Computed values

Within VASP (PBEsol), Ga-doped Si (7×10¹³ cm⁻³) under +0.42% strain (remark: the next with an even envelope) is found to have an energy splitting to the next level of 28.3 meV.